Computed values

With r2SCAN, we obtain for the (100) surface plane of Pd₅S₂ (C2/c) a ΔE_C* (r2SCAN) of 2.63 eV, a CH₃ adsorption energy (r2SCAN) of 0.98 eV and an E_ads(C) − E_ads(CH₃) (r²SCAN) of 1.65 eV. Calculations on a neutral vacancy on the copper sublattice in BaCu₂SnSe₄ (barium copper tin selenide) (Ama2) (Cu-rich limit) with r2SCAN yield a formation energy of 0.3 eV. With r2SCAN, we obtain for IrCu₄₈Sn₁₅ (Fmm2) an atomic volume of 14 Å3/atom. Calculations on the (001) surface plane of ThRh₄B₄ (P4₂/nmc) with r2SCAN (remark: on (001), C next to Th, H to B and Th) yield a r2SCAN CH₄(g) dissociative chemisorption barrier of 0.88 eV, an energy barrier for CH₄ dissociation from the molecularly adsorbed state (r²SCAN) of 1.12 eV, a r2SCAN saddle-point energy for CH₄ dissociation of 0.88 eV and a DFT-r2SCAN energy of side-by-side CH₄ dissociation products of 0.11 eV. With HSEsol, we obtain for AgCuS (Cmcm) a formation energy of -0.2 eV/atom. Calculations on NaPr₃Te₄ (Pm3̄m) with r²SCAN+rVV10 yield a rigidity modulus of 29 GPa and a Young's modulus of 74 GPa. With RPA, on RPBE's structures, we obtain for the (0001) surface plane of D019 Fe₃Sn (P6₃/mmc) (sites: 1) an E_ads(H) from the RPA of -0.66 eV. With r2SCAN, we obtain for α-nickel sulphide (P6₃/mmc) a rigidity modulus of 51 GPa and a Young's modulus of 133 GPa. Calculations on the hydrogen interstitial in ScSeI (Pmmn) with the study of a defect (r²SCAN+rVV10, against HSE06's band edges) yield an E_form (mid-gap Fermi level, growth conditions favoring the defect) of 1.84 eV. Calculations on the (100) surface plane of Ta₃Ru₅B₂ (P4/mbm) with BEEF-vdW, on RPBE's structures yield a BEEF-vdW adsorption energy of CO of -2.33 eV. With r2SCAN, we obtain for Tl₄Pt₄O₁₃ (F4̄3m) (non-spin-polarized) an atomic volume of 13 Å3/atom. Calculations on Sc₄In₂O₉ (P3̄c1) with r2SCAN yield a rigidity modulus of 81 GPa and a Young's modulus of 213 GPa.